DFT-r2SCAN gives LiAs3O8 in C2/m a softest optical mode frequency at q = 0 (negative if unstable) of 39.27 cm⁻¹.